Computed values

transition-state theory on HSE06-D3(BJ)//r2SCAN+rVV10 with a ωB97M-V cluster correction gives the etch step (*O)2Si(OH)2 + H2O(g) → (*O)Si(OH)3 + *OH (H2O breaking the Si-O back bond, with a neighbouring group of the surface as the proton's relay; once the site has reacted with 1 H2O) on non-crystalline SiO2 with free OH at an areal density of 1.4 nm⁻² (Si site, reactant r(Si-O) = 1.61, 1.62, 1.63, 1.63 Å, rupture of the 1.63 Å bond, A_cell = 1.45 nm²) (remark: r2SCAN+rVV10 missed its lab check on barriers; one patch of a glass that a learned potential made; one site of one small amorphous model; the surface is metastable, as it has a lower form) a log10 of the forward rate per vacant site (s⁻¹) from the gas at a reactant partial pressure of 1 Torr and 25 °C of -33.5, a log10 of the forward rate per vacant site (s⁻¹) from the gas at a reactant partial pressure of 1 Torr and 250 °C of -18.3, a log10 of the forward rate per vacant site (s⁻¹) from the gas at a reactant partial pressure of 1 Torr and 600 °C of -10.2, a log10(k/s⁻¹) for barrier crossing from the adsorbed state at 25 °C of -30.7, a log10(k/s⁻¹) for barrier crossing from the adsorbed state at 250 °C of -11.9 and a log10(k/s⁻¹) for barrier crossing from the adsorbed state at 600 °C of -2.0.